Computed values

clean (110) surface of tungsten, O atom (in Cl3MoO; bonded to Mo, and to W of the surface) of the adsorbed product of the step MoOCl4 → MoOCl3* + Cl*, θ = 0.88 nm⁻² by r2SCAN on r2SCAN+rVV10 geometries (remark: not fully relaxed in its magnetic state; the product may have lower forms) → ground-state Bader charge of O -1.03 e, QTAIM charge of O in the presence of the core hole, including the hole's charge -0.71 e, number of electrons gained by the adsorbate on core-hole formation from Bader analysis, which overestimates the charge transfer 0.81
RhCl2 + SiH3Cl abstraction channel of the gas-phase RhCl3 + SiH3 reaction by CCSD(T)//ωB97X-D3(BJ) (remark: the same calculation in ωB97M-V missed its lab check on transition metals' reaction enthalpies; a ground state's spin is unsure; a large T1 diagnostic) → 298 K reaction enthalpy -251.7 kJ mol⁻¹
substitutional germanium (Ge_Ga) with additional hydrogen near the a-Al2O3/a-InGaZnO4 heterointerface, 2.2 Å into the a-InGaZnO4 from interface 1 by HISS (remark: one site in one model; not checked against measurements) → energy change on passivation, atoms exchanged with H2 molecules, Fermi level at midgap of amorphous InGaZnO4 (negative if exothermic) -2.34 eV
gas-phase dissociative electron attachment e⁻ + HfMeF → HfMe⁻ + F by B2GP-PLYP-D3(BJ)//ωB97X-D3(BJ) (remark: not checked against measurements; the spin-orbit correction may lower a closed shell slightly too much) → 0 K thermochemical threshold energy 6.81 eV
the gas-phase reaction TaCl4(dmae) → TaCl4 + dmae, dmae: 2-dimethylaminoethoxo by ωB97M-V//PBE0-D3(BJ) (remark: not checked against measurements; unsure, as CCSD(T) disagrees) → bond strength as the dissociation enthalpy at T = 298 K 463.2 kJ mol⁻¹, ΔG (298 K, 1 bar) 395 kJ mol⁻¹, ΔG (500 K, 1 bar) 349 kJ mol⁻¹, ΔG (700 K, 1 bar) 305 kJ mol⁻¹
gas-phase dissociation nPrNH2⁺ → C2H5⁺ + CH2NH2, parent molecule: propylamine by ωB97M-V//ωB97X-D3(BJ) (remark: not checked against measurements) → dissociation energy D_0 2.76 eV
gas-phase reaction [GaMe]2 → 2 GaMe by CCSD(T)//PBE0-D3(BJ) → ΔH_298K of dissociation 25.4 kJ mol⁻¹
Ti_Si defect 2.5 Å beneath the Ni/Si-terminated (111) surface of NiSi, c > a > b cell setting by rev-vdW-DF2 → h_Ti above the clean-surface top atomic plane -2.06 Å, displacement Δr of Ti from its nominal lattice site 0.46 Å, distance between Ti and the closest Ni atom 2.32 Å, distance between Ti and the closest Si atom 2.78 Å, Bader charge of the titanium atom 1.31 e, largest atomic displacement in the host lattice 0.57 Å